Crystal; System; Method; Remark; Pseudocubic short-axis length [Å]; Middle pseudocubic lattice parameter [Å]; Largest pseudocubic lattice parameter [Å]
Hf₀.₅Zr₀.₅O₂ in the monoclinic P21/c structure, Ge content 6.25% of cation sites, uncompensated oxygen-vacancy content 3.12% of oxygen sites; stress-free, one quasi-random Hf15Zr15Ge2O62 cell; HSE06; not checked against measurements; 5.138; 5.178; 5.325
tetragonal (P42/nmc) HfO2 with Sc on 6.25% of the cation sites and F on 3.12% of the anion sites; stress-free, one quasi-random Hf30Sc2O62F2 cell; HSE06; not checked against measurements; 5.064; 5.070; 5.200
monoclinic HfO₂ (P21/c); clamped to the polar phase's (101) plane at 0% biaxial strain, in its own lowest orientation; LDA; "not checked against measurements; the monoclinic phase is strongly distorted"; 4.977; 5.102; 5.434
monoclinic P21/c HfO₂ doped with 6.25% Ce on the cation sites; clamped to the polar phase's (111) plane at -2% biaxial strain, in its own lowest orientation, one quasi-random Hf30Ce2O64 cell; LDA; "not checked against measurements; the monoclinic phase is strongly distorted"; 4.997; 5.116; 5.294